* MgAs4O8 in #2: DFT-HSE06 strong optical absorption onset E_onset at 10 μm⁻¹ 4.014 eV, reflectance at 589 nm 10.28 %, index of refraction at 589 nm 1.944, optical constant k at λ = 589 nm 0.000, index of refraction at 193 nm 2.145, optical constant k at λ = 193 nm 0.525
* Mg2InSbO6 in R3: DFT-r2SCAN V/N 11.2 Å³ per atom